When O vacancy with 2 added H atoms near the amorphous Al2O3/amorphous InGa3Zn2O8 interface (0.4 Å into the a-Al2O3 from interface 2) is calculated with r2SCAN (remark: one site in one model; one charge is only metastable; includes a wider rearrangement of the stack; the same calculation in HSE06 missed its lab check), the (+2/+1) charge transition level above the a-InGa3Zn2O8 VBM is 4.59 eV and the (+2/0) charge transition level above the a-InGa3Zn2O8 VBM is 2.49 eV.
When O vacancy with 2 added F atoms near the amorphous HfO2/amorphous InGa3Zn2O8 interface (1.0 Å into the a-HfO2 from interface 1) is calculated with HSE06 (remark: one site in one model; a metastable level; this method missed its lab check), the (+2/+1) charge transition level above the a-InGa3Zn2O8 VBM is 1.82 eV.